Calculated properties

* a 4-atom Ru cluster on α-cristobalite SiO2(101) with 4.9 Cl per nm², lowest heaped or upright form: r2SCAN+rVV10 (remark: may include a change of the surface itself) shortest intracluster Ru–Ru distance 2.28 Å, d$_{min}$ to surface O 2.29 Å, Σq_Bader over the cluster atoms 0.34 e, cluster net spin magnetic moment from Hirshfeld analysis 5.9 Bohr magnetons, cluster–support adhesion energy, E$_{adh}$ (gas-phase cluster fixed in the adsorbed geometry as reference, positive for binding) 2.15 eV